Simulation summary

We ran PBE on Zr2CN in P4/mmm (-3% uniaxial strain along [001]) and found that its lowest optical phonon at the zone centre (negative if imaginary) is 219.3 cm⁻¹.
We ran PBE on zinc-blende cobalt mononitride (uniaxial strain ε = -3.6% along [111]) and found that its lowest optical phonon at the zone centre (negative if imaginary) is 604.0 cm⁻¹.
We ran PBEsol on ScInN$_2$ in C2/m (-0.75% (001) biaxial strain) and found that its lowest optical phonon at the zone centre (negative if imaginary) is 129.2 cm⁻¹.
We ran rigid-ion Morse (force field) on Mg$_4$ZrSiO$_8$ in C2/m and found that its lowest optical phonon at the zone centre (negative if imaginary) is 67.75 cm⁻¹.
When La2Ag4CaCd in P4/mmm is calculated with PBE, the lowest optical phonon at the zone centre (negative if imaginary) is 14.31 cm⁻¹.
When Mo$_4$AlCP$_2$ in P$\bar{3}$m1 is calculated with SevenNet-0 (machine-learned potential), the lowest optical phonon at the zone centre (negative if imaginary) is 64.13 cm⁻¹.
When AgLiCaS$_2$ in I$\bar{4}$m2 is calculated with PET-OMat-S (machine-learned potential), the lowest optical phonon at the zone centre (negative if imaginary) is -87.20 cm⁻¹.
We ran PBE on an atomically thin sheet of tungsten diselenide and found that its lowest optical phonon at the zone centre (negative if imaginary) is 162.0 cm⁻¹.
We ran EAM (force field) on CoPt$_2$Ni in Pmmm and found that its lowest optical phonon at the zone centre (negative if imaginary) is 72.95 cm⁻¹.
When In$_2$AsSb in P3m1 is calculated with r2SCAN, the lowest optical phonon at the zone centre (negative if imaginary) is 35.53 cm⁻¹.
When TaCu5 in R-3c is calculated with MACE-MPA-0 (machine-learned potential), the lowest optical phonon at the zone centre (negative if imaginary) is 47.27 cm⁻¹.
We ran PET-OMat-S (machine-learned potential) on Au3Zn in Pm-3m (on the lattice of Au3Cd) and found that its lowest optical phonon at the zone centre (negative if imaginary) is 33.20 cm⁻¹.
When CaSrTi2O6 in Fm-3m is calculated with PBEsol, the lowest optical phonon at the zone centre (negative if imaginary) is -166.0 cm⁻¹.
When Zn$_5$HgS$_6$ in P3m1 is calculated with PET-OMat-S (machine-learned potential), the lowest optical phonon at the zone centre (negative if imaginary) is 30.35 cm⁻¹.
We ran SevenNet-l3i5 (machine-learned potential) on Co$_2$PdNiP$_2$ in P$\bar{6}$2m and found that its lowest optical phonon at the zone centre (negative if imaginary) is -146.8 cm⁻¹.
When GaAlPSb in Pmm2 is calculated with PET-OMat-S (machine-learned potential), the lowest optical phonon at the zone centre (negative if imaginary) is 75.22 cm⁻¹.